- the gas-phase insertion InCl3 + SiHCl → In(SiHCl2)Cl2: ωB97X-D3(BJ) interatomic distance of the former In–Cl bond in the product 3.69 Å, MBO(In···Cl) for the cleaved bond in the product 0.04, new In–Si bond length in the product 2.52 Å, In–Si Mayer bond order in the product (new bond) 0.88, new Si–Cl bond length in the product 2.04 Å, Si–Cl Mayer bond order in the product (new bond) 1.18
- the reactant complex of the gas-phase silylation InCl3 + Si2Cl6 → In(SiCl3)Cl2 + SiCl4, singlet: ωB97X-D3(BJ) In–Cl distance (bond broken in the reaction) 2.31 Å, MBO of the In–Cl bond that breaks in the reaction 0.95, interatomic distance for the Si–Si bond that undergoes cleavage 2.34 Å, Mayer bond order of the silicon–silicon bond that breaks during the reaction 0.89, separation of the indium and silicon atoms between which the reaction forms a bond 3.83 Å, MBO(In–Si) for the bond formed during the reaction 0.00